Calculated properties

Formula  Space group  System  Functional  Result
ordered Ge0.125Si0.875  R-3m  -  HSE  volume 20.4 Å3/atom
Cu16B16OSe31  P2  -  r2SCANh  calculated band gap Eg 2.31 eV
B37N35  Cm  (010) facet  r²SCAN  ionization potential (IP) 6.03 eV
TiVO3  R3c  -  HSE  enthalpy of formation -2.96 eV atom⁻¹